Compound & Symmetry & Method & Average distance from Sc to its 3 nearest neighbors [angstrom] \\
\hline
ScAlB10N12 & Imm2 & PBE+D3(BJ) & 1.907 \\